Computed values

| compound | case | functional | remark | result |
|---|---|---|---|---|
| Q³ α-cristobalite SiO2(101) surface (4.9 SiOH nm⁻²) | band of the Si-O stretch of O bonded to Hf and Si (mixed with the Hf-O stretch of O bonded to Hf and Si; one mode per cell) at the reacting site before the step Hf-O-H* + SiCl4 → Hf-O-SiCl3* + HCl (earlier: HfCl4 binds at O-H and loses Cl as HCl, then H2O replaces the grafted group's Cl with OH, releasing HCl (three times)), 1.6 nm² supercell | r2SCAN+rVV10 | - | average interatomic distance in the bonds that stretch 1.608 angstrom; Cartesian IFC between the bonded atoms in the bond direction 26.6 eV/Å²; weight of the assigned motion in the band 50 % |
| β-Si3N4(0001) with surface densities of 6.0 nm⁻² for NH2 and 6.0 nm⁻² for NH | band of the antisymmetric N-H stretch of weakly hydrogen-bonded NH2 bonded to Si (2 modes per cell) at the reacting site before the step N-H* + SiH3(NiPr2) → N-SiH3* + HNiPr2, 1.5 nm² supercell | rev-vdW-DF2 | - | average interatomic distance in the bonds that stretch 1.021 angstrom |
| H-terminated Si(110) (one H per surface Si atom) | band of the symmetric Si-C stretch of CH3 bonded to Si (one mode per cell) at the reacting site after the step Si-H* + SiMe3(NMe2) → Si-SiMe3* + HNMe2, 1.3 nm² supercell | r2SCAN+rVV10 | the product may have lower forms | average interatomic distance in the bonds that stretch 1.875 angstrom; Cartesian IFC between the bonded atoms in the bond direction 13.9 eV/Å²; weight of the assigned motion in the band 78 % |